First-principles data

crystal  system  theory  remark  core-level Si 2p3/2 binding energy (from the vacuum level of the adsorbate-free surface, calibrated to one measured line) [eV]  core-level Si 2p3/2 binding-energy shift (relative to the substrate's own line) [eV]
Si(100)-(2×1) slab with one OH at the same end of every dimer in a row and one H at the opposite end  surface Si atom (bonded to H and 2 Si, and to O of the adsorbate; 1.4 Å below the adsorbate-free surface's top heavy atom) beside reacted MeSO3H (split into CH4O2S (with no bond to the surface) and O (on Si)), surface coverage 0.85 nm⁻²  PBEsol ΔSCF on r2SCAN+rVV10 geometries  its lab check passed, but had no case like this; other products may be lower  104.69  0.98
SiO2(101) (α-cristobalite, single SiOH: 4.9 nm⁻²)  surface Si atom (bonded to 3 O, and to Si of the adsorbate; 1.4 Å below the adsorbate-free surface's top heavy atom) beside reacted SiCl2 (turned into Cl2HOSi (with OH from the slab, on Si)), surface coverage 0.61 nm⁻²  PBEsol ΔSCF on r2SCAN+rVV10 geometries  its lab check passed, but had no case like this; other products may be lower  107.74  -0.67